Calculated properties

formula	space group	case	functional	remark	result
wurtzite AlN	P63mc	Cd on Al's site, charge -1, atom: Al with 4 N at 1.83 to 1.91 Å, 3.1 Å from the defect	PBEsol ΔSCF on r2SCAN geometries	such values missed their lab check, which had only other elements	core-level Al 2p binding-energy shift (relative to the perfect crystal) -0.65 eV
4H-silicon carbide	-	Mo<sub>C</sub> defect, Wyckoff position 2b, coordinated by 4 Si at an average distance of 1.88 Å, chemical potentials referenced to the elemental phases (Δμ<sub>i</sub> = 0)	hybrid DFT (HSE06)	a hybrid suits this metal reservoir poorly; not checked against measurements	formation energy with Fermi level in mid gap 7.83 eV; most stable charge with Fermi level in mid gap 1 e; formation energy with Fermi level at valence band top (charge +3) 4.60 eV; formation energy with Fermi level at valence band top (charge +2) 5.03 eV; formation energy with Fermi level at valence band top (charge +1) 6.26 eV; formation energy with Fermi level at valence band top (charge 0) 7.96 eV
amorphous oxide of Ga and Zn in the atomic ratio 1:5	-	Zn atom (neighbours O at 1.94, 1.95, 1.98 and 2.00 Å; nearest metal Zn at 2.70 Å; 4.2 Å from the defect) at an O vacancy (charge +1; the missing O was bonded to 2 Ga and 1 Zn; nearest metals Ga at 1.4 Å, Ga at 1.7 Å, Zn at 2.6 Å, Zn at 3.1 Å and Zn at 3.2 Å)	DFT (r2SCAN)	not checked against measurements; a learned potential made the glass; the structure isn't a minimum in HSE06; the isotropic part lacks core polarization; this form is never the stable one in HSE06	isotropic ⁶⁷Zn hyperfine coupling 6.5 MHz; principal ⁶⁷Zn hyperfine value (smallest in size) 4.4 MHz; principal ⁶⁷Zn hyperfine value (middle in size) 5.2 MHz; principal ⁶⁷Zn hyperfine value (largest in size) 9.8 MHz
H-saturated Si(100)-2×1 (two H per dimer, one on each Si)	-	band of the bend of SiH bonded to three Si (2 modes per cell) at the reacting site before the step Si-H* + AlMe3 → Si-AlMe2* + CH4, computational cell 1.2 nm² in area	rev-vdW-DF2	-	harmonic wavenumber (intensity-weighted mean) 592 cm-1
aqueous cleavage of the In-O bond of In(OH)2(H2O)-OSn(OH)3 (a cluster model of an oxide of In, Ga, Zn or Sn, such as IGZO or ITO) by HF	-	3 extra explicit H2O, [etchant] = 1 M, incoming ligand coordinates to the metal first	ωB97M-V/SMD//B3LYP-D4	this method missed its lab check; the metal has fewer neighbors than in many solids, so may react far more easily than its film; the metal may hold too few waters; ωB97M-V's barriers on metals are below measured ones; forms with a further bridge, which can be much lower, were left out	gas-phase electronic part of the Gibbs energy barrier at 25 °C 9.3 kJ/mol; continuum solvation part of the Gibbs energy barrier at 25 °C 29.7 kJ/mol; zero-point part of the Gibbs energy barrier at 25 °C 4.2 kJ/mol; thermal enthalpy part of the Gibbs energy barrier at 25 °C -5.8 kJ/mol; entropic (-TΔS) part of the Gibbs energy barrier at 25 °C 12.1 kJ/mol
elementary step BH<sub>2</sub>OC(CH<sub>3</sub>)(CHC(CH<sub>3</sub>)(O))(ads) → acac(ads) + BH<sub>2</sub>(ads) on the Mo(110) surface	-	acac: acetylacetonate	rev-vdW-DF2	this method missed its lab check	activation barrier from the adsorbed reactant 0.53 eV; energy of the transition state relative to the gas-phase reactant -2.88 eV
hexagonal gallium nitride	-	Ag<sub>i</sub> defect, M<sub>tot</sub> = 1 μ_B at q = +2, M<sub>tot</sub> = 0 μ_B at q = +1	DFT (r2SCAN)	one charge would lose its carrier to a band; from an extrapolated curve; such values missed their lab check	relaxation energy (charge +2, from the geometry of charge +1) 0.36 eV; Huang Rhys factor (charge +2, from the geometry of charge +1) 11
amorphous In-Ga-Zn oxide (In:Ga:Zn = 3:1:2)	-	Zn atom (bonded to 5 O; 2.94 Å from the defect) at interstitial H (charge -1; as H on metal; nearest metals Ga at 1.8 Å, In at 1.8 Å, Zn at 2.9 Å, In at 3.0 Å and In at 3.3 Å)	DFT (r2SCAN)	not checked against measurements; a learned potential made the glass; usually not the lowest form at this charge; without the cell's charged background, about 0.2 eV higher per unit of positive charge; with the core hole its sign may differ	initial-state Zn 1s binding-energy shift (relative to its element's mean in the defect-free film) -0.45 eV; initial-state Zn 1s binding-energy shift (relative to the same atom without the defect) 0.02 eV
SiF<sub>2</sub>I* on the Ni-terminated δ-Ni<sub>2</sub>Si(100) surface (axes b < a < c)	-	-	r2SCAN+rVV10//rev-vdW-DF2	the same calculation in rev-vdW-DF2 missed its lab check; a bond is so stretched that an adsorbate may be little more than its pieces	formation energy (against HF(g), SiH4(g), HI(g) and H2(g)) -5.56 eV
SiH3(NiPr2) adsorbed on hydroxylated rutile SnO2(110), with 4.7 terminal OH and 4.7 bridging OH per nm²	-	coverage 0.78 per nm², intact	r2SCAN+rVV10	at best metastable, as a reacted form is lower in r2SCAN+rVV10	shortest hydrogen bond (O-H···N, from the surface's H to the acceptor) 2.09 Å; largest change in Si-N bond length on adsorption 0.021 Å; largest change in C-N bond length on adsorption 0.015 Å; largest change in Si-H bond length on adsorption -0.011 Å
the gas-phase ion-pair formation e⁻ + NiPr2 → NiPr⁺ (rearranged) + iPr⁻ + e⁻	-	parent molecule: diisopropylaminyl radical	B2GP-PLYP-D3(BJ)//ωB97X-D3(BJ)	not checked against measurements	thermochemical threshold energy at 0 K 9.74 eV
a-InGaZnO<sub>4</sub> cooled at a rate of 270 × 10¹² K/s	-	O atom (bonded to 2 Ga and 2 Zn; 3.60 Å from the defect) at interstitial H (charge -1; as a hydroxyl; nearest metals Zn at 2.5 Å, In at 2.5 Å, In at 2.7 Å, Zn at 2.7 Å and Zn at 2.8 Å)	LAK on r2SCAN geometries	such values missed their lab check; a learned potential made the glass; the structure isn't a minimum in HSE06; it may ionize in a larger cell; metals trap two of the electrons, and in HSE06 such forms are almost never as stable as charge +1; includes a lasting rearrangement of the glass	quadrupole coupling C_Q of ¹⁷O 2.39 MHz
WF<sub>6</sub> on a-HfO<sub>2</sub> with 6.7 F per nm²	-	undissociated, 0.84 molecules/nm²	r2SCAN+rVV10	one small patch, and a learned potential made the glass; the surface is metastable, as it has a lower form; a bond of the surface opens	net Bader charge on the adsorbate -0.47 e; vacuum level shift on adsorption 0.88 eV
cyclo[C(CH2CH3)CH2CH2CH2CH] adsorbed on Ni/Si-terminated NiSi(010) (axes b < a < c)	-	-	detailed balance with unit sticking on rev-vdW-DF2	this method missed its lab check on binding energies	log10 of the desorption rate constant in s⁻¹ (200 °C) -1.3; log10 of the desorption rate constant in s⁻¹ (300 °C) 2.2; log10 of the desorption rate constant in s⁻¹ (400 °C) 4.6
amorphous SiO<sub>2</sub> with 4.1 OH/nm²	-	reaction [C4H10O2Si]H* + Ru(EtCp)2 → [C4H10O2Si]Ru(EtCp)* + EtCpH (Ru(EtCp)2 = bis(ethylcyclopentadienyl)ruthenium) at a full inhibitor layer of butyltrihydroxysilane (bound by Si(nBu)(OH)3 + H* → SiC4H11O2* + H2O; 2.8 per nm²), 1.45 nm² of surface per supercell	optB88-vdW//r2SCAN+rVV10	not checked against measurements; one patch of a glass that a learned potential made; the slab has a lower form	transition-state energy (relative to the separated reactants) 0.66 eV; activation barrier (from the adsorbed state) 1.87 eV; reaction energy (from the separated reactants to the adsorbed products) -0.22 eV; reaction energy (from the separated reactants to the separated products) 1.51 eV
gaseous SnCl2(OH2)	-	-	PBE0-D3(BJ)	-	dipole moment 2.67 D; HOMO energy -7.70 eV; theoretical HOMO-LUMO gap 5.81 eV; zero-point energy 71.1 kJ/mol; standard entropy at 298 K 361 J/(mol K); harmonic wavenumber of the strongest infrared band 610 cm-1